Computed values

monoclinic Mn$_2$OS (P2$_1$/m); PBEsol; shortest distance from O to its first shell of neighbours: 2.057 Å; longest distance from O to its first shell of neighbours: 2.194 Å
gamma-HMnO$_2$ (P2$_1$/c); r²SCAN; shortest distance from O to its first shell of neighbours: 1.016 Å; longest distance from O to its first shell of neighbours: 1.569 Å
Li4GeCO6 (C2); r²SCAN; shortest distance from O to its first shell of neighbours: 1.274 Å; longest distance from O to its first shell of neighbours: 1.955 Å
monoclinic CuIn$_2$Al$_3$O$_8$ (Cm); LDA; shortest distance from O to its first shell of neighbours: 1.769 Å; longest distance from O to its first shell of neighbours: 2.106 Å
tetragonal ordered Hf$_{0.75}$Zr$_{0.25}$O$_2$ (P$\bar{4}$m2), -3% biaxial strain parallel to (001), zero out-of-plane strain; PBE (remark: doubtful); shortest distance from O to its first shell of neighbours: 2.053 Å
monoclinic ordered InGa$_{0.5}$Al$_{0.5}$O$_3$ (Cm); PBE; shortest distance from O to its first shell of neighbours: 1.804 Å; longest distance from O to its first shell of neighbours: 2.207 Å
monoclinic ordered In$_{0.5}$Ga$_{0.5}$AlO$_3$ (Cm); LDA; shortest distance from O to its first shell of neighbours: 1.741 Å; longest distance from O to its first shell of neighbours: 2.074 Å
monoclinic BaBiO$_3$ (C2/m); r²SCAN; shortest distance from O to its first shell of neighbours: 2.132 Å; longest distance from O to its first shell of neighbours: 2.305 Å
tetragonal perovskite BaTiO$_3$, [100] axis strained uniaxially by +1%; r²SCAN (remark: doubtful); shortest distance from O to its first shell of neighbours: 1.824 Å
monoclinic GeHf$_2$O$_6$ (C2); PBE; shortest distance from O to its first shell of neighbours: 1.759 Å; longest distance from O to its first shell of neighbours: 1.957 Å
Ba3SrO2I4 (Cm); PBE; shortest distance from O to its first shell of neighbours: 2.394 Å; longest distance from O to its first shell of neighbours: 2.564 Å
monoclinic Co5F5NaO3 (Cm); PBE (remark: not the ground state); shortest distance from O to its first shell of neighbours: 1.843 Å; longest distance from O to its first shell of neighbours: 2.054 Å
K6Si2O7 (P21/c); r²SCAN; shortest distance from O to its first shell of neighbours: 1.627 Å; longest distance from O to its first shell of neighbours: 1.683 Å
monoclinic BaAl$_2$ZrO$_6$ (P2$_1$/m); PBEsol; shortest distance from O to its first shell of neighbours: 1.739 Å; longest distance from O to its first shell of neighbours: 1.866 Å
Cu2InAlO4 (C2/m); PBEsol; shortest distance from O to its first shell of neighbours: 1.837 Å; longest distance from O to its first shell of neighbours: 2.183 Å
monoclinic ordered Al$_{0.5}$Ga$_{1.5}$O$_3$ (Cm); PBEsol; shortest distance from O to its first shell of neighbours: 1.834 Å; longest distance from O to its first shell of neighbours: 2.068 Å